Formula	Symmetry	Method	Real permittivity ε′ at 633 nm	Imaginary part of the dielectric constant at a wavelength of 633 nm
BaSrRh2N2	P-4m2	DFT (r2SCAN)	-0.34	4.3
hafnium copper aluminum germanide Hf₃CuAl₃Ge₂	P-62m	DFT (r2SCAN)	8.2	25
Y₄ScZn₅ intermetallic	P4/mmm	DFT (r2SCAN)	3.2	18
HgIBr₃	C2/m	r2SCAN+rVV10	3.4	0.80